Q: What does HSE06 give for stannite-type Cu2HgGeS4 (-2.25% strain applied along the [110] axis)?
A: The theoretical smallest direct gap is 1.238 eV, the energy relative to the unstrained cell is 2.880 meV/atom and the uniaxial stress, positive in tension is -2.018 GPa.
Experiment gives unstrained Cu2HgGeS4 (high-temperature orthorhombic, Pmn21) a band gap of 1.6 eV.